Computed values

* CaCuGe3 in I4mm: r2SCAN meta-GGA reflection dip wavelength λ_dip 570 nm, reflectance at the dip 54 %